Simulation summary

Within r2SCAN, Sc7O2N5 in C2/m, No. 12 is found to have a formation energy from the elements of -2.55 eV atom⁻¹.